Computed values

Formula & Symmetry & System & Method & Remark & Result & measured \\
\hline
ordered TlOCl0.5Br0.5 & Pmm2 & Se-for-Br substitution, 1 in 4 & rVV10 & - & total magnetization of the cell 1 μ_B; highest spin magnetic moment among all atomic sites 0.647 μ_B & - \\
CdZn2STe2(100) surface & Imm2 & 12.6 Å film & HSE06 & - & theoretical Eg^dir 2.222 eV & - \\
Ta4Co3IrGe4 & Pm & - & PET-OMat-S (machine-learned potential) & - & B0 214 GPa & - \\
RuCo2Ag(11-20) surface & P3m1 & 5.3 Å film & r2SCAN+rVV10 & doubtful: it includes the strain energy of another functional's geometry & surface energy per unit area 2.17 J m⁻² & - \\
MgSnP & - & slab cut parallel to the (10-11) plane, about 8 Å thick (on the ordered crystal's own axes) & HSE06 & - & E_vac − EF 4.26 eV & - \\
ordered Ba0.75Ca0.25Se & Cmmm & - & r²SCAN & - & E_f -2.33 eV per atom & - \\
Mn4Ir7Ge6 & Im-3m & Mg-for-Mn substitution, 1 in 8 & PBEsol & not the ground state & DOS within ~0.4 eV of EF 0.583 states/eV per atom; spin polarization near the Fermi level 17.33 %; total magnetization of the cell 29.32 μ_B; highest spin magnetic moment among all atomic sites 3.835 μ_B & - \\
Ir2Co3 & I4/mmm & Ni substituting for Ir, 1 in 10 & PBEsol & - & DOS within ~0.4 eV of EF 1.237 states/eV per atom; spin polarization near the Fermi level -26.35 %; total magnetization of the cell 23.63 μ_B; highest spin magnetic moment among all atomic sites 1.734 μ_B & - \\
Cs2ZnSnTe3Se & Cm & - & WC & doubtful: it includes the strain energy of another functional's geometry & E_f -0.65 eV per atom & - \\
Zr4MoIn3 & P4/mmm & neutral Mo interstitial, 32-atom cell & HSE12s & - & DOS within ~0.4 eV of EF 0.463 states/eV per atom & - \\
Hf4CN & I41md & - & PET-MAD-S 1.6 (machine-learned potential) & - & lowest zone-center optical phonon frequency (negative if imaginary) 31.05 cm-1 & - \\
Ni3Sb2As2 & P21/c & - & PBEsol+DMFT & - & highest long-lived on-site d-electron moment in the paramagnetic (PM) phase 0.047 μ_B; largest unscreened (instantaneous) d-shell local moment 1.001 μ_B; quasiparticle mass enhancement 1.151 & - \\
copper(I) dicyanamide (CuC2N3) & Cmcm & Ru-for-Cu substitution, 1 in 6 & DD-RSH-CAM & - & theoretical widest DOS gap near the Fermi level EF 3.159 eV; theoretical energy separation between the highest filled and lowest empty states 3.159 eV; total magnetization of the cell 3 μ_B; highest spin magnetic moment among all atomic sites 2.518 μ_B & - \\
Sr2SnO2S2 & C2/m & (010) surface, 3.8 Å film & r2SCAN+D3(BJ) & - & E_vac − E_VBM 6.61 eV & - \\
Sc4Rh7Ge6 & Im-3m & Nb-for-Sc substitution, 1 in 8 & r2SCAN-L & doubtful: it includes the strain energy of another functional's geometry & ΔE_sub 1.88 eV & - \\
SrMgAu5 & I-4m2 & (100) surface, 7.1 Å film & r2SCAN+SOC & - & E_vac − EF 4.41 eV & - \\
GaS & Pnnm & (001) surface, 10.9 Å film & HISS & - & theoretical Eg^dir 2.594 eV & bulk GaS (P63/mmc): smallest direct gap = 2.8 eV (298 K, approximate one-photon absorption edge) \\
SrAl3Si & I4mm & neutral Sr monovacancy, 45-atom cell & r²SCAN & - & DOS within ~0.4 eV of EF 0.314 states/eV per atom & - \\
Mg2RhSn & P63/mmc & Au-for-Rh substitution, 1 in 8 & r2SCAN+rVV10 & - & DOS within ~0.4 eV of EF 0.284 states/eV per atom & - \\
AgInTeS & I212121 & - & LDA & doubtful: it includes the strain energy of another functional's geometry & E_f -0.30 eV per atom & - \\
V2Mo2Al3 & R-3m & - & PET-OMAD-S (machine-learned potential) & - & B0 171 GPa & - \\
Ag4Cu & I4/m & - & vdW-DF-C09 & - & theoretical band gap 0.00 eV & - \\
Ti3In2Se6 & C2/m & - & r²SCAN & - & theoretical band gap 0.00 eV & - \\
Sc2ZrAl6(10-10) surface & P6/mmm & 13.3 Å film & r²SCAN & - & DOS within ~0.2 eV of EF 0.431 states/eV per atom & - \\